{"compound": "CNb2Pt", "space_group": "P63/mmc", "method": "r2SCAN with the coupling to phonons", "Sommerfeld coefficient γ in r2SCAN [mJ/(mol K²)]": 14.47}